Calculated properties

According to r²SCAN, GeAs2 (Pmc21) (carriers: holes, per-atom: 0.05) has a superconducting temperature with 0.05 holes per atom in r2SCAN of 0.0 K, a superconducting temperature by anisotropic theory with 0.05 holes per atom in r2SCAN of 0.0 K, an electron-phonon coupling λ with 0.05 holes per atom in r2SCAN of 0.27 and a logarithmic mean energy of the phonons that couple with 0.05 holes per atom in r2SCAN of 8.7 meV.

At the r²SCAN level, GaN (P3m1) (carriers: holes, per-atom: 0.05) shows a superconducting temperature with 0.05 holes per atom in r2SCAN of 2.6 K, a superconducting temperature by anisotropic theory with 0.05 holes per atom in r2SCAN of 2.6 K, an electron-phonon coupling λ with 0.05 holes per atom in r2SCAN of 0.46 and a logarithmic mean energy of the phonons that couple with 0.05 holes per atom in r2SCAN of 29.3 meV.